Computed values

[r²SCAN+rVV10] InSbO3 (Pccn): E_form = -1.64 eV per atom
[r2SCAN] Ir3B (R-3c), (02-21) surface: surface energy = 2.16 J/m^2
[r2SCAN] CaYPt2 (Cmcm): compression modulus = 81 GPa
[r2SCAN] In3WO6 (R-3): cell volume per atom = 17.4 Å3/atom